| Compound | Symmetry | Case | Theory | Theoretical minimum direct band gap [eV] |
|---|---|---|---|---|
| LiP5 | Pna21 | - | DFT-PBE | 1.266 |
| orthorhombic MgSn2O5(001) surface | Cmcm | 15.3 Å film | DFT-PBEsol | 1.130 |